With r2SCAN, we obtain for an O atom (neighbours In at 2.12 Å (which has 5 O), In at 2.13 Å (5 O), In at 2.28 Å (5 O), In at 2.45 Å (5 O); 2.85 Å from the defect) at an O vacancy (charge +1; the missing O was bonded to 2 In, 1 Ga and 1 Zn; nearest metals In at 2.1 Å, Zn at 2.3 Å, In at 2.6 Å, In at 3.2 Å and Ga at 3.2 Å) in amorphous InGaZnO_x (In/Ga/Zn molar ratio 5/1/3) (remark: not checked against measurements; a learned potential made the glass; it may ionize in a larger cell; this form is never the stable one in HSE06) an isotropic hyperfine interaction constant of the ¹⁷O nucleus of -61.3 MHz, a principal value of A(¹⁷O) with the smallest magnitude of -55.1 MHz, a ¹⁷O hyperfine tensor eigenvalue of second-largest magnitude of -55.2 MHz and an oxygen-17 principal hyperfine parameter A of largest magnitude of -73.6 MHz.

With r2SCAN, we obtain for an O atom (neighbours Ga at 1.82 Å (which has 3 O), Zn at 1.95 Å (4 O), In at 2.07 Å (4 O); 2.79 Å from the defect) at an O vacancy (charge +1; the missing O was bonded to 2 In and 1 Ga; nearest metals Ga at 1.7 Å, In at 2.3 Å, In at 2.3 Å, Ga at 3.3 Å and Zn at 3.3 Å) in amorphous InGaZnO4 of low density (4.75 g/cm³) (remark: not checked against measurements; a learned potential made the glass; this form is never the stable one in HSE06) an isotropic hyperfine interaction constant of the ¹⁷O nucleus of -75.4 MHz, a principal value of A(¹⁷O) with the smallest magnitude of -67.1 MHz, a ¹⁷O hyperfine tensor eigenvalue of second-largest magnitude of -67.4 MHz and an oxygen-17 principal hyperfine parameter A of largest magnitude of -91.6 MHz.

Calculations on an O atom (neighbours Ga at 1.85 Å (which has 4 O), Zn at 1.88 Å (4 O), Zn at 1.91 Å (5 O); 5.19 Å from the defect) at an O vacancy holding one H (charge 0; as H on metal; the missing O was bonded to 3 Ga; nearest metals Ga at 1.8 Å, Ga at 1.9 Å, Ga at 2.3 Å, Ga at 2.9 Å and Ga at 3.3 Å) in amorphous GaZnO_x (Ga/Zn = 5/1) with r2SCAN (remark: not checked against measurements; a learned potential made the glass; this form is never the stable one in HSE06) yield an isotropic hyperfine interaction constant of the ¹⁷O nucleus of -76.0 MHz, a principal value of A(¹⁷O) with the smallest magnitude of -60.0 MHz, a ¹⁷O hyperfine tensor eigenvalue of second-largest magnitude of -61.0 MHz and an oxygen-17 principal hyperfine parameter A of largest magnitude of -105 MHz.

Calculations on an O atom (neighbours Zn at 1.94 Å (which has 3 O), Zn at 1.95 Å (4 O), In at 2.07 Å (6 O), Zn at 2.17 Å (5 O); 3.28 Å from the defect) at an O vacancy (charge +1; the missing O was bonded to 4 Zn; nearest metals Zn at 1.8 Å, Zn at 1.9 Å, Zn at 2.0 Å, Zn at 3.0 Å and Zn at 3.3 Å) in amorphous In-Ga-Zn oxide (In:Ga:Zn = 1:1:4) with LAK on r2SCAN geometries (remark: not checked against measurements; a learned potential made the glass; it may ionize in a larger cell; this form is never the stable one in HSE06) yield an isotropic hyperfine interaction constant of the ¹⁷O nucleus of -51.3 MHz, a principal value of A(¹⁷O) with the smallest magnitude of -45.1 MHz, a ¹⁷O hyperfine tensor eigenvalue of second-largest magnitude of -45.5 MHz and an oxygen-17 principal hyperfine parameter A of largest magnitude of -63.3 MHz.

With HSE06 on r2SCAN geometries, we obtain for an O atom (neighbours In at 2.10 Å (which has 4 O), In at 2.12 Å (4 O), In at 2.27 Å (6 O), In at 2.36 Å (6 O); 2.73 Å from the defect) at an O vacancy (charge +1; the missing O was bonded to 4 In; nearest metals In at 1.8 Å, In at 2.1 Å, In at 2.2 Å, In at 2.6 Å and In at 3.6 Å) in amorphous InGaZnO_x (In/Ga/Zn molar ratio 4/1/1) (remark: not checked against measurements; a learned potential made the glass; this form is never the stable one in HSE06) an isotropic hyperfine interaction constant of the ¹⁷O nucleus of -61.5 MHz, a principal value of A(¹⁷O) with the smallest magnitude of -48.7 MHz, a ¹⁷O hyperfine tensor eigenvalue of second-largest magnitude of -49.0 MHz and an oxygen-17 principal hyperfine parameter A of largest magnitude of -86.7 MHz.

Calculations on an O atom (neighbours Zn at 1.91 Å (which has 5 O), Zn at 2.01 Å (4 O), Zn at 2.04 Å (5 O), Zn at 2.09 Å (4 O); 2.38 Å from the defect) at interstitial H (charge 0; as H on metal; nearest metals Zn at 1.8 Å, Zn at 1.9 Å, Zn at 2.6 Å, Ga at 2.6 Å and Zn at 3.0 Å) in amorphous InGaZnO_x (In/Ga/Zn molar ratio 2/1/3) with r2SCAN (remark: a learned potential made the glass; the structure isn't a minimum in HSE06; this form is never the stable one in HSE06) yield an isotropic hyperfine interaction constant of the ¹⁷O nucleus of -57.9 MHz, a principal value of A(¹⁷O) with the smallest magnitude of -40.1 MHz, a ¹⁷O hyperfine tensor eigenvalue of second-largest magnitude of -40.2 MHz and an oxygen-17 principal hyperfine parameter A of largest magnitude of -93.4 MHz.

Calculations on an O atom (neighbours Ga at 1.83 Å (which has 4 O), Zn at 2.04 Å (4 O), In at 2.20 Å (6 O); 3.07 Å from the defect) at an O vacancy (charge +1; the missing O was bonded to 1 Ga and 2 Zn; nearest metals Ga at 1.8 Å, Zn at 2.0 Å, Zn at 2.3 Å, Ga at 3.2 Å and Ga at 3.5 Å) in amorphous InGaZnO_x (In/Ga/Zn molar ratio 1/4/1) with HSE06 on r2SCAN geometries (remark: not checked against measurements; a learned potential made the glass; this form is never the stable one in HSE06) yield an isotropic hyperfine interaction constant of the ¹⁷O nucleus of -26.8 MHz, a principal value of A(¹⁷O) with the smallest magnitude of -21.0 MHz, a ¹⁷O hyperfine tensor eigenvalue of second-largest magnitude of -21.2 MHz and an oxygen-17 principal hyperfine parameter A of largest magnitude of -38.4 MHz.

Calculations on an O atom (neighbours Zn at 1.94 Å (which has 4 O), Zn at 2.00 Å (4 O), Zn at 2.02 Å (4 O), Zn at 2.15 Å (5 O); 2.38 Å from the defect) with the most spin in its sphere at interstitial H (charge 0; as H on metal; nearest metals Zn at 1.7 Å, Zn at 1.7 Å, Zn at 2.6 Å, Zn at 3.3 Å and Ga at 3.4 Å) in amorphous InGaZnO_x (In/Ga/Zn molar ratio 1/3/6) with HSE06 on r2SCAN geometries (remark: a learned potential made the glass; the structure isn't a minimum in HSE06; this form is never the stable one in HSE06) yield an isotropic hyperfine interaction constant of the ¹⁷O nucleus of -32.0 MHz, a principal value of A(¹⁷O) with the smallest magnitude of 33.0 MHz, a ¹⁷O hyperfine tensor eigenvalue of second-largest magnitude of 33.0 MHz and an oxygen-17 principal hyperfine parameter A of largest magnitude of -162 MHz.

With LAK on r2SCAN geometries, we obtain for an O atom (neighbours Ga at 1.82 Å (which has 4 O), Ga at 1.92 Å (5 O), Ga at 1.93 Å (6 O); 2.81 Å from the defect) at an O vacancy (charge +1; the missing O was bonded to 3 Ga; nearest metals Ga at 1.9 Å, Ga at 2.0 Å, Ga at 2.2 Å, Ga at 3.1 Å and Ga at 3.3 Å) in amorphous-phase Ga₂O₃ (remark: not checked against measurements; a learned potential made the glass; this form is never the stable one in HSE06) an isotropic hyperfine interaction constant of the ¹⁷O nucleus of -43.7 MHz, a principal value of A(¹⁷O) with the smallest magnitude of -35.0 MHz, a ¹⁷O hyperfine tensor eigenvalue of second-largest magnitude of -35.4 MHz and an oxygen-17 principal hyperfine parameter A of largest magnitude of -60.9 MHz.

With HSE06 on r2SCAN geometries, we obtain for an O atom (neighbours Zn at 2.01 Å (which has 4 O), In at 2.17 Å (6 O), In at 2.18 Å (5 O), In at 2.32 Å (6 O); 2.54 Å from the defect) at interstitial H (charge 0; as H on metal; nearest metals Zn at 1.7 Å, In at 2.3 Å, Zn at 2.4 Å, Zn at 2.6 Å and In at 3.2 Å) in amorphous In-Zn oxide (In:Zn = 2:1) (remark: a learned potential made the glass; the structure isn't a minimum in HSE06; this form is never the stable one in HSE06) an isotropic hyperfine interaction constant of the ¹⁷O nucleus of -23.9 MHz, a principal value of A(¹⁷O) with the smallest magnitude of -0.7 MHz, a ¹⁷O hyperfine tensor eigenvalue of second-largest magnitude of -0.9 MHz and an oxygen-17 principal hyperfine parameter A of largest magnitude of -70.2 MHz.

With LAK on r2SCAN geometries, we obtain for an O atom (neighbours Ga at 1.78 Å (which has 3 O), Ga at 1.82 Å (4 O); 2.78 Å from the defect) at an O vacancy holding two H (charge +1; as H2; the missing O was bonded to 2 Ga and 2 Zn; nearest metals Ga at 1.9 Å, Zn at 2.4 Å, Zn at 3.0 Å, Zn at 3.0 Å and Ga at 3.1 Å) in amorphous GaZnO_x (Ga/Zn = 1/1) (remark: not checked against measurements; a learned potential made the glass; this form is never the stable one in HSE06) an isotropic hyperfine interaction constant of the ¹⁷O nucleus of -52.4 MHz, a principal value of A(¹⁷O) with the smallest magnitude of -42.3 MHz, a ¹⁷O hyperfine tensor eigenvalue of second-largest magnitude of -43.1 MHz and an oxygen-17 principal hyperfine parameter A of largest magnitude of -71.8 MHz.

Calculations on an O atom (neighbours Zn at 1.95 Å (which has 4 O), Zn at 1.96 Å (3 O), Zn at 1.97 Å (4 O), Zn at 2.00 Å (4 O); 3.31 Å from the defect) at an O vacancy (charge +1; the missing O was bonded to 4 Zn; nearest metals Zn at 1.7 Å, Zn at 2.1 Å, Zn at 2.1 Å, Zn at 2.6 Å and Zn at 3.2 Å) in amorphous GaZnO_x (Ga/Zn = 1/2) with HSE06 on r2SCAN geometries (remark: not checked against measurements; a learned potential made the glass; this form is never the stable one in HSE06) yield an isotropic hyperfine interaction constant of the ¹⁷O nucleus of -43.9 MHz, a principal value of A(¹⁷O) with the smallest magnitude of -37.0 MHz, a ¹⁷O hyperfine tensor eigenvalue of second-largest magnitude of -37.3 MHz and an oxygen-17 principal hyperfine parameter A of largest magnitude of -57.5 MHz.

With HSE06 on r2SCAN geometries, we obtain for an O atom (neighbours Zn at 2.10 Å (which has 5 O), In at 2.14 Å (5 O), In at 2.17 Å (5 O), In at 2.19 Å (5 O); 3.12 Å from the defect) at an O vacancy (charge +1; the missing O was bonded to 2 In and 2 Zn; nearest metals In at 2.0 Å, Zn at 2.4 Å, In at 2.5 Å, Zn at 2.7 Å and Zn at 2.8 Å) in amorphous In-Zn oxide (In:Zn = 1:3) (remark: not checked against measurements; a learned potential made the glass; it may ionize in a larger cell; this form is never the stable one in HSE06) an isotropic hyperfine interaction constant of the ¹⁷O nucleus of -41.2 MHz, a principal value of A(¹⁷O) with the smallest magnitude of -31.8 MHz, a ¹⁷O hyperfine tensor eigenvalue of second-largest magnitude of -31.9 MHz and an oxygen-17 principal hyperfine parameter A of largest magnitude of -60.0 MHz.

Calculations on an O atom (neighbours Ga at 1.84 Å (which has 4 O), Zn at 1.91 Å (4 O), Zn at 1.99 Å (5 O); 2.96 Å from the defect) at an O vacancy holding one H (charge 0; as H on metal; the missing O was bonded to 3 Ga; nearest metals Ga at 1.5 Å, Ga at 2.0 Å, Ga at 2.7 Å, Zn at 2.8 Å and Zn at 3.4 Å) in amorphous Ga-Zn oxide (Ga:Zn = 2:1) with HSE06 on r2SCAN geometries (remark: not checked against measurements; a learned potential made the glass; this form is never the stable one in HSE06) yield an isotropic hyperfine interaction constant of the ¹⁷O nucleus of -62.7 MHz, a principal value of A(¹⁷O) with the smallest magnitude of -46.6 MHz, a ¹⁷O hyperfine tensor eigenvalue of second-largest magnitude of -46.9 MHz and an oxygen-17 principal hyperfine parameter A of largest magnitude of -94.5 MHz.

With LAK on r2SCAN geometries, we obtain for an O atom (neighbours Zn at 1.88 Å (which has 4 O), Zn at 1.94 Å (4 O), Zn at 2.00 Å (4 O), In at 2.20 Å (6 O); 2.39 Å from the defect) at interstitial H (charge 0; as H on metal; nearest metals Zn at 1.7 Å, In at 2.3 Å, In at 2.5 Å, In at 3.1 Å and Zn at 3.2 Å) in amorphous InGaZnO_x (In/Ga/Zn molar ratio 5/1/6) (remark: a learned potential made the glass; the structure isn't a minimum in HSE06; this form is never the stable one in HSE06) an isotropic hyperfine interaction constant of the ¹⁷O nucleus of -32.5 MHz, a principal value of A(¹⁷O) with the smallest magnitude of -15.0 MHz, a ¹⁷O hyperfine tensor eigenvalue of second-largest magnitude of -15.3 MHz and an oxygen-17 principal hyperfine parameter A of largest magnitude of -67.2 MHz.

With HSE06 on r2SCAN geometries, we obtain for an O atom (neighbours Ga at 1.90 Å (which has 5 O), Ga at 1.91 Å (4 O), Ga at 1.92 Å (3 O); 3.11 Å from the defect) at an O vacancy (charge +1; the missing O was bonded to 3 Ga; nearest metals Ga at 1.7 Å, Ga at 2.7 Å, Ga at 2.7 Å, Ga at 3.2 Å and Ga at 3.3 Å) in amorphous InGaO_x (In/Ga = 1/5) (remark: not checked against measurements; a learned potential made the glass; this form is never the stable one in HSE06) an isotropic hyperfine interaction constant of the ¹⁷O nucleus of -58.8 MHz, a principal value of A(¹⁷O) with the smallest magnitude of -49.7 MHz, a ¹⁷O hyperfine tensor eigenvalue of second-largest magnitude of -50.0 MHz and an oxygen-17 principal hyperfine parameter A of largest magnitude of -76.7 MHz.